Q: What does rev-vdW-DF2 on r2SCAN+rVV10 geometries give for single Hf atom on a freestanding h-BN sheet, one layer thick, with one B atom removed (remark: not checked against measurements; leaving the opening costs more)?
A: The permeation barrier across the sheet, referenced to the landing site is 2.12 eV.

Q: What does r2SCAN+rVV10 give for single silver atom on free-standing graphene with a C monovacancy under a 2% biaxial tensile strain (remark: not checked against measurements)?
A: The permeation barrier across the sheet, referenced to the landing site is 2.39 eV.

Q: What does rev-vdW-DF2 on r2SCAN+rVV10 geometries give for one Ta atom on free-standing monolayer 1T-SnS2 with one S vacancy in the upper face (remark: not checked against measurements; may not be converged; a trap on the path costs more to leave)?
A: The penetration barrier from above, relative to the landing site is 0.15 eV and the permeation barrier through the sheet from the lower side, relative to the adsorption site where the atom lands is 2.91 eV.

Q: What does RPBE on rev-vdW-DF2 geometries give for one Pd atom on free-standing pristine monolayer 1H-NbS2 (remark: not checked against measurements)?
A: The permeation barrier across the sheet, referenced to the landing site is 3.09 eV.

Q: What does HSE06+rVV10 on r2SCAN+rVV10 geometries give for one Ni atom on free-standing monolayer 1T-SnS2 with one S vacancy in the upper face (remark: not checked against measurements)?
A: The penetration barrier from above, relative to the landing site is 1.17 eV, the permeation barrier through the sheet from the lower side, relative to the adsorption site where the atom lands is 1.53 eV and the trans-sheet penetration energy barrier measured from the deepest adsorption or binding site is 1.96 eV.

Q: What does rev-vdW-DF2 give for one Cr atom on free-standing monolayer 1H-NbS2 with two S vacancies, one in each face and as close as they can be (remark: not checked against measurements)?
A: The permeation barrier across the sheet, referenced to the landing site is 1.76 eV.

Q: What does HSE06+rVV10 on r2SCAN+rVV10 geometries give for Mg single atom on pristine 1T-phase HfSe$_2$ monolayer, free-standing (remark: not checked against measurements; may not be converged)?
A: The permeation barrier across the sheet, referenced to the landing site is 3.14 eV.

Q: What does HSE06+rVV10 on r2SCAN+rVV10 geometries give for one Au adatom on unsupported graphene with a four-atom hole (a C and its three first neighbours) whose 6 dangling bonds are each passivated by one H (remark: not checked against measurements; the highest hop lies on one face, not in the crossing)?
A: The permeation barrier across the sheet, referenced to the landing site is 1.39 eV.

Q: What does HSE06+rVV10 on r2SCAN+rVV10 geometries give for single Co atom on bicrystalline freestanding monolayer h-BN, 21.8° tilt boundary, 5-7 ring structure with N-N bonds (remark: not checked against measurements; the highest hop lies on one face, not in the crossing)?
A: The penetration barrier from above, relative to the landing site is 1.43 eV and the permeation barrier through the sheet from the lower side, relative to the adsorption site where the atom lands is 1.98 eV.

Q: What does r2SCAN+rVV10 give for one W atom on free-standing graphene with a single C vacancy, at 4% biaxial tension (remark: not checked against measurements; leaving the opening costs more)?
A: The permeation barrier across the sheet, referenced to the landing site is 2.51 eV.

Task: estimate the rev-vdW-DF2 on r2SCAN+rVV10 geometries result for one Ni atom on a perfect GaS monolayer without a substrate (remark: not checked against measurements; a trap on the path costs more to leave).
Answer: permeation barrier across the sheet, referenced to the landing site 0.79 eV

Task: estimate the rev-vdW-DF2 result for one Hf atom on free-standing pristine monolayer 1H-TaS2 (remark: not checked against measurements).
Answer: permeation barrier across the sheet, referenced to the landing site 3.54 eV